Simulation summary

## intermetallic SrZnSn2(010) (space group P2_1/m), t_film = 4.5 Å
DFT (PBEsol) results
remark: doubtful
density of states N(E) averaged over approximately EF ± 0.2 eV: 0.705 states/eV per atom

## CuGaAl (space group P4/nmm)
AM05 results
density of states N(E) averaged over approximately EF ± 0.2 eV: 0.281 states/eV per atom

## vanadium thallium fluoride VTlF2 (space group R-3m), (11-20) surface plane, t_film = 4.9 Å
DFT (r2SCAN) results
density of states N(E) averaged over approximately EF ± 0.2 eV: 0.339 states/eV per atom
electron spin polarization in an energy window around EF: 53.99 %
maximum spin magnetic moment on a single atom: 2.393 μB

## MgLa2 (space group Cmcm), (100) surface, 3.8 Å film
DFT (PBEsol) results
remark: doubtful
density of states N(E) averaged over approximately EF ± 0.2 eV: 1.823 states/eV per atom